Simulation summary

Ru(0001) B step with a triangular microfacet, Ge at every third edge position and a single Ru adatom at it by GGA-PBEsol (remark: the same calculation in r2SCAN+rVV10 missed its lab check on metal adatoms; the adatom is metastable, as it's lower once it enters or rearranges the surface; functionals disagree on its spin; the added element's arrangement is assumed) → adatom adsorption energy at the lower step edge, referenced to the isolated atom (negative if bound) -6.762 eV
single Ta adatom at a close-packed step of W(110) by RPBE (remark: the same calculation in r2SCAN+rVV10 missed its lab check on metal adatoms) → adatom adsorption energy at the lower step edge, referenced to the isolated atom (negative if bound) -7.455 eV
single Ru atom adsorbed at an A-type, square-microfaceted step of Rh(111) by r2SCAN+rVV10 (remark: this method missed its lab check on metal adatoms; functionals disagree on its spin; the slab's magnetism may be an artefact) → adatom adsorption energy at the lower step edge, referenced to the isolated atom (negative if bound) -5.868 eV
single Cu adatom at an A-type step on Cu(111) with Sb in every other edge site by RPBE (remark: the same calculation in r2SCAN+rVV10 missed its lab check on metal adatoms; the adatom is metastable, as it's lower once it enters or rearranges the surface; the added element's arrangement is assumed) → adatom adsorption energy at the lower step edge, referenced to the isolated atom (negative if bound) -2.651 eV
a single Ir adatom at a B step (with a triangular microfacet), with Sn in every second site of its edge, of Ir(111) by GGA-PBEsol (remark: the same calculation in r2SCAN+rVV10 missed its lab check on metal adatoms; the adatom is metastable, as it's lower once it enters or rearranges the surface; the added element's arrangement is assumed) → adatom adsorption energy at the lower step edge, referenced to the isolated atom (negative if bound) -7.148 eV
single Rh adatom at a close-packed step of Mo(110) by r2SCAN+rVV10 (remark: this method missed its lab check on metal adatoms; the slab's magnetism may be an artefact) → adatom adsorption energy at the lower step edge, referenced to the isolated atom (negative if bound) -6.272 eV
Cu/Al(111) (single adatom, B step, triangular microfacet) by GGA-PBEsol (remark: the same calculation in r2SCAN+rVV10 missed its lab check on metal adatoms) → adatom adsorption energy at the lower step edge, referenced to the isolated atom (negative if bound) -4.013 eV
isolated palladium adatom at an A step on Pd(111) by GGA-PBEsol (remark: the same calculation in r2SCAN+rVV10 missed its lab check on metal adatoms) → adatom adsorption energy at the lower step edge, referenced to the isolated atom (negative if bound) -4.085 eV
single Cu adatom at a close-packed step of fcc Co(100) by RPBE (remark: the same calculation in r2SCAN+rVV10 missed its lab check on metal adatoms) → adatom adsorption energy at the lower step edge, referenced to the isolated atom (negative if bound) -3.047 eV
single Cu atom adsorbed at an A-type, square-microfaceted step of Pt(111) by GGA-PBEsol (remark: the same calculation in r2SCAN+rVV10 missed its lab check on metal adatoms) → adatom adsorption energy at the lower step edge, referenced to the isolated atom (negative if bound) -4.355 eV